First-principles data

Within r²SCAN on r²SCAN+rVV10 geometries, a free-standing (010) slab of antipolar orthorhombic (Pbca) HfO2 with 6 cation layers (hkl in the 10.0 × 5.2 × 5.0 Å cell setting, NH-for-O substitution at 2 per 50 Å² on each face) (remark: not checked against measurements; the bare film is only metastable) is found to have an energy of reaction of the bare film with NH3 to release H2O, per O replaced by NH (exothermic if negative) of 0.909 eV.
Within PBEsol on r²SCAN+rVV10 geometries, a Pca2_1 Hf0.5Zr0.5O2 (101) slab in vacuum (8 cation layers) (spontaneous polarization along c, Hf/Zr/Hf/Zr plane sequence, 3 H2O/37 Å² adsorbed on each face, 1 H⁺/37 Å² shifted from the + face to the − face) (remark: not checked against measurements; the bare film is only metastable) is found to have a H2O adsorption energy per cell relative to the bare film (negative = favorable) of -9.306 eV.
Within PBEsol on r²SCAN+rVV10 geometries, a free-standing (100) slab of antipolar orthorhombic (Pbca) ZrO2 with 6 cation layers (NH3 adsorbed on both surfaces at 1 per 27 Å² each, indexed to lattice parameters 10.1, 5.3 and 5.1 Å) (remark: not checked against measurements; the bare film is only metastable) is found to have an E_ads per NH3 on the clean slab (negative if exothermic) of -1.421 eV.